SnTiSr2O6 (space group P4/mmm), at the lattice parameters of Ba2TiSnO6
functional: GGA-PBEsol
calculated energy gap: 1.73 eV